- normal spinel magnesium aluminium oxide, Ni interstitial (Ni$_{i}$): DD-RSH-CAM distance between Ni and its nearest neighbor O in the -2 charge state 1.94 Å
- rutile germanium(IV) oxide, substitutional Ni impurity at the Ge site (Ni$_{Ge}$): DD-RSH-CAM distance between Ni and its nearest neighbor O in the -2 charge state 2.00 Å, distance of the Ni atom from the lattice site, charge -2 0.00 Å